We ran PET-OMat-S (machine-learned potential) on the ordered NiGe0.5Si0.5(010) surface (Pmc2_1, no. 26) (slab thickness = 5.7 Å) and found that its surface energy γ is 1.78 J/m2.